Calculations on Sc5P4S (I4/mmm) (at 3 GPa) with DFT (r2SCAN) yield a density of states within about 0.2 eV of the Fermi level of 0.187 states/eV per atom.
With DFT (PBEsol), we obtain for Ba2CaNbO6 (C2/m) a density of states within about 0.2 eV of the Fermi level of 0.953 states/eV per atom.
Calculations on TiMo₂ (Fd3̄m) with vdW-DF-cx yield a density of states within about 0.2 eV of the Fermi level of 0.585 states/eV per atom.
With rMS-RPBEl, we obtain for HfTiP (P-62m) (+1% uniaxial strain along [11-20]) a density of states within about 0.2 eV of the Fermi level of 0.886 states/eV per atom, an energy relative to the unstrained cell of 1.233 meV/atom and a uniaxial stress, positive in tension of 2.321 GPa.
With r2SCAN+SOC, we obtain for KNp2Te6 (Immm) a density of states within about 0.2 eV of the Fermi level of 0.579 states/eV per atom and a largest orbital moment on one atom, in size of 1.463 μB.
With LAK, we obtain for dinickel silicide (P6₃/mmc) (with the lattice vectors of Pt₂Si) a density of states within about 0.2 eV of the Fermi level of 0.513 states/eV per atom, a spin polarisation near the Fermi level of -19.08 % and a largest spin moment on one atom of 0.387 μB.
With DFT (PBEsol), we obtain for beta-tungsten diphosphide a density of states within about 0.2 eV of the Fermi level of 0.181 states/eV per atom.
Calculations on LaZnSi (P-6m2) with HISS yield a density of states within about 0.2 eV of the Fermi level of 0.479 states/eV per atom and a mean Fermi velocity of 4.818 10⁵ m/s.